When W on the Ta site (WTa) in TaLi$_5$O$_5$ (C2/m, monoclinic) is calculated with DD-RSH-CAM, the transition level above valence band (+1/0) is 4.39 eV, the transition level below conduction band (+1/0) is 2.92 eV, the transition level above valence band (0/-1) is 5.40 eV and the transition level below conduction band (0/-1) is 1.91 eV.

When the (001) surface plane of OsPr$_2$NaO$_6$ (P2$_1$/c, monoclinic) (outermost layer half a layer of Pr, subsurface O) is calculated with r2SCAN (remark: 4f levels left out), the filled surface states above valence top is 0.19 eV and the tensile surface stress averaged over directions is 0.3 N/m.

When B on the Si site neighboring Al on the Si site (BSi–AlSi) in Si$_2$N$_2$O (Cmc2$_1$, orthorhombic) is calculated with r2SCAN, the binding energy (positive if they attract) (Al_Si(0) + B_Si(0) → Al_Si–B_Si(0)) is 0.42 eV, the binding energy (positive if they attract) (Al_Si(-1) + B_Si(0) → Al_Si–B_Si(-1)) is 0.30 eV and the binding energy (positive if they attract) (Al_Si(-1) + B_Si(-1) → Al_Si–B_Si(-2)) is -0.63 eV.

We ran r2SCAN+rVV10 on the (110) surface plane of BeCd$_3$Te$_4$ (P$\bar{4}$3m, cubic) (outermost layer Te, subsurface 2 Cd and, on the other side, outermost layer CdBeTe$_2$, subsurface Te) and found that its mean surface energy is 0.39 J/m² and its mean tensile surface stress averaged over directions is 0.3 N/m.